DFT results

At the GGA-PBEsol level, a (10-10)-oriented surface of wurtzite LiCl (13.6 Å thin film) shows a calculated Eg (direct) of 5.660 eV. Experiment gives bulk LiCl (Fm-3m) a band gap of 9.33 eV.